{"compound": "YGa3", "space_group": "P6_3/mmc, hexagonal", "method": "r2SCAN", "ΔH_f [eV atom⁻¹]": -0.6}